Simulation summary

formula, space group, case, functional, remark, substitution energy [eV]
FH2ORb, Pnma, "Se on the F site (SeF), substituted fraction x = 1/8", PBEsol+D3, doubtful: it includes the strain energy of another functional's geometry, 6.01
eta-Fe5Si3, -, "Pt on the Fe site (PtFe) (15-fold site), substituted fraction x = 1/20", PET-OMat-S (machine-learned potential), -, -0.31
MgN4Nb2Sc, P2/m, "O on the N site (ON) (next to 2 Mg, 3 Nb and 1 Sc), substituted fraction x = 1/16", r2SCAN+D3(BJ), "doubtful: the cells may differ in a second way, such as a distortion that only some of them made, so their differences needn't come from the stated change", -2.68
orthorhombic Ba2SiO4, Pnma, "Y substituting for Ba (7-fold site), 1 in 8", DFT (r2SCAN), -, 1.69
O2ScSn, R-3m, "Mn on the Sn site (MnSn), substituted fraction x = 1/7", hybrid DFT (HSE06), doubtful, -1.12
Al6Mn, Cmcm, "Au on the Al site (AuAl) (site 1 of 3), substituted fraction x = 1/24", r2SCAN+rVV10, -, 0.03
2Ha-tantalum(IV) selenide, -, "Nb on the Ta site (NbTa), substituted fraction x = 1/8", PET-OMat-S (machine-learned potential), doubtful: it includes the strain energy of another functional's geometry, -0.04
F5SrTi, C2/c, "Zr on the Ti site (ZrTi), substituted fraction x = 1/4", DFT (PBEsol), -, -0.24
BiO6Sr3, R-3, "Sn on the Bi site (SnBi) (site 2 of 2), substituted fraction x = 1/4", PET-OMat-S (machine-learned potential), -, -0.50
LaNiSb, P63/mmc, "Pb on the Sb site (PbSb), substituted fraction x = 1/8", DFT-LDA, doubtful: it includes the strain energy of another functional's geometry, 1.46
Nb2In, I4/mmm, "V substituting for Nb, 1 in 18", MACE-MPA-0 (machine-learned potential), -, 0.13
Mg9Si5, P63/m, "Au on the Mg site (AuMg) (4-fold site), substituted fraction x = 1/18", r2SCAN+SOC, doubtful: it includes the strain energy of another functional's geometry, -0.12